With r2SCAN+rVV10, we obtain for a-Hf$_{0.53}$La$_{0.38}$Zr$_{0.09}$O$_{0.98}$N$_{0.55}$ (remark: a learned potential made the glass) an optical dielectric constant of 5.30 and a static dielectric constant of 25.9.
Calculations on a-Se$_{63}$Si$_{37}$ with r2SCAN+rVV10 (remark: a learned potential made the glass) yield an optical dielectric constant of 4.92 and a static dielectric constant of 6.49.
With r2SCAN+rVV10, we obtain for a-Al$_{0.54}$Y$_{0.32}$Sr$_{0.14}$O$_{1.19}$N$_{0.16}$ (remark: a learned potential made the glass) an optical dielectric constant of 3.41 and a static dielectric constant of 13.0.
With r2SCAN+rVV10, we obtain for a-Al$_{0.48}$Zr$_{0.31}$La$_{0.21}$O$_{1.35}$N$_{0.2}$ (remark: a learned potential made the glass) an optical dielectric constant of 4.06 and a static dielectric constant of 18.6.
Calculations on a-SiO$_2$-Ta$_2$O$_5$-ZrO$_2$ (molar ratio 52.4:19:28.6) with r2SCAN+rVV10 (remark: a learned potential made the glass) yield an optical dielectric constant of 3.28 and a static dielectric constant of 10.1.
With r2SCAN+rVV10, we obtain for amorphous Sc$_2$O$_3$-doped TiO$_2$ (6.4 mol% Sc$_2$O$_3$) (remark: a learned potential made the glass) an optical dielectric constant of 5.46 and a static dielectric constant of 29.2.
With r2SCAN+rVV10, we obtain for a-Si$_{0.62}$B$_{0.38}$O$_{0.53}$N$_{0.86}$ (remark: a learned potential made the glass) an optical dielectric constant of 3.18 and a static dielectric constant of 5.86.
With r2SCAN+rVV10, we obtain for amorphous Hf59Al34Ti7 oxide (remark: a learned potential made the glass) an optical dielectric constant of 4.00 and a static dielectric constant of 16.3.
Calculations on a-Hf$_{0.71}$Si$_{0.29}$O$_{0.94}$N$_{0.71}$ with r2SCAN+rVV10 (remark: a learned potential made the glass) yield an optical dielectric constant of 4.96 and a static dielectric constant of 18.1.
Calculations on a-SiO$_2$-La$_2$O$_3$-HfO$_2$ (molar ratio 58.8:17.6:23.5) with r2SCAN+rVV10 (remark: a learned potential made the glass) yield an optical dielectric constant of 3.23 and a static dielectric constant of 12.7.
Calculations on a-ZnO-Al$_2$O$_3$-SnO$_2$ (molar ratio 81.3:9.9:8.8) with r2SCAN+rVV10 (remark: a learned potential made the glass) yield an optical dielectric constant of 3.75 and a static dielectric constant of 11.6.
With r2SCAN+rVV10, we obtain for a-B$_2$O$_3$-ZnO-SiO$_2$ (molar ratio 26.6:50.6:22.8) (remark: a learned potential made the glass) an optical dielectric constant of 2.80 and a static dielectric constant of 7.28.
With r2SCAN+rVV10, we obtain for amorphous As38S62 (remark: a learned potential made the glass) an optical dielectric constant of 6.06 and a static dielectric constant of 8.72.
With r2SCAN+rVV10, we obtain for amorphous PbO-doped TeO$_2$ (10 mol% PbO) (remark: a learned potential made the glass) an optical dielectric constant of 4.62 and a static dielectric constant of 25.6.
With r2SCAN+rVV10, we obtain for amorphous Hf69Sc31 oxynitride with 23% N (remark: a learned potential made the glass) an optical dielectric constant of 5.12 and a static dielectric constant of 23.1.
Calculations on a-Se$_{51}$Ge$_{34}$Te$_{15}$ with r2SCAN+rVV10 (remark: a learned potential made the glass) yield an optical dielectric constant of 8.29 and a static dielectric constant of 12.9.
Calculations on a-MgO-Al$_2$O$_3$-HfO$_2$ (molar ratio 47.9:22.7:29.4) with r2SCAN+rVV10 (remark: a learned potential made the glass) yield an optical dielectric constant of 3.27 and a static dielectric constant of 12.2.
With r2SCAN+rVV10, we obtain for a-Si$_{0.79}$Ca$_{0.21}$O$_{0.97}$N$_{0.55}$ (remark: a learned potential made the glass) an optical dielectric constant of 2.99 and a static dielectric constant of 7.87.
Calculations on amorphous Si70Al30 oxynitride with 31% N with r2SCAN+rVV10 (remark: a learned potential made the glass) yield an optical dielectric constant of 2.94 and a static dielectric constant of 6.57.
Calculations on a-HfO$_2$-TiO$_2$-Sc$_2$O$_3$ (molar ratio 78.3:15.9:5.8) with r2SCAN+rVV10 (remark: a learned potential made the glass) yield an optical dielectric constant of 4.54 and a static dielectric constant of 20.9.
With r2SCAN+rVV10, we obtain for a-SiO$_2$-La$_2$O$_3$-SrO (molar ratio 67.9:21.2:10.9) (remark: a learned potential made the glass) an optical dielectric constant of 3.08 and a static dielectric constant of 11.9.
With r2SCAN+rVV10, we obtain for a-ZnO-ZrO$_2$-In$_2$O$_3$ (molar ratio 72.9:22.9:4.2) (remark: a learned potential made the glass) an optical dielectric constant of 4.26 and a static dielectric constant of 16.8.
Calculations on a-TiO$_2$-Bi$_2$O$_3$-Nb$_2$O$_5$ (molar ratio 59.2:23.2:17.6) with r2SCAN+rVV10 (remark: a learned potential made the glass) yield an optical dielectric constant of 5.42 and a static dielectric constant of 33.7.
With r2SCAN+rVV10, we obtain for a-Al$_2$O$_3$-SrO-HfO$_2$ (molar ratio 29:42.6:28.4) (remark: a learned potential made the glass) an optical dielectric constant of 3.12 and a static dielectric constant of 11.5.
Calculations on a-Si$_{0.93}$Zr$_{0.07}$O$_{1.45}$N$_{0.36}$ with r2SCAN+rVV10 (remark: a learned potential made the glass; the cells have voids) yield an optical dielectric constant of 2.66 and a static dielectric constant of 5.33.
With r2SCAN+rVV10, we obtain for a-Ga$_2$O$_3$-SnO$_2$-ZnO-Al$_2$O$_3$ (molar ratio 28.5:55.6:11.9:4) (remark: a learned potential made the glass) an optical dielectric constant of 3.88 and a static dielectric constant of 13.1.
Calculations on amorphous Si oxynitride with 29% N with r2SCAN+rVV10 (remark: a learned potential made the glass; the cells have voids) yield an optical dielectric constant of 2.60 and a static dielectric constant of 4.87.
With r2SCAN+rVV10, we obtain for amorphous Si62B38 oxynitride with 30% N (remark: a learned potential made the glass; the cells have voids) an optical dielectric constant of 2.59 and a static dielectric constant of 4.72.
Calculations on a-Si$_{0.65}$Al$_{0.3}$Ca$_{0.05}$O$_{0.69}$N$_{0.74}$ with r2SCAN+rVV10 (remark: a learned potential made the glass) yield an optical dielectric constant of 3.29 and a static dielectric constant of 7.75.
Calculations on a-B$_2$O$_3$-Al$_2$O$_3$-GeO$_2$-SiO$_2$ (molar ratio 45.5:19.8:19.8:14.9) with r2SCAN+rVV10 (remark: a learned potential made the glass; the cells have voids) yield an optical dielectric constant of 2.29 and a static dielectric constant of 4.65.
With r2SCAN+rVV10, we obtain for a-ZrO$_2$-Al$_2$O$_3$-Nb$_2$O$_5$-Y$_2$O$_3$ (molar ratio 52.9:19.1:16.9:11) (remark: a learned potential made the glass) an optical dielectric constant of 4.21 and a static dielectric constant of 19.2.
Calculations on a-SiO$_2$-B$_2$O$_3$-GeO$_2$ (molar ratio 65.9:13.6:20.5) with r2SCAN+rVV10 (remark: a learned potential made the glass; the cells have voids) yield an optical dielectric constant of 2.25 and a static dielectric constant of 4.12.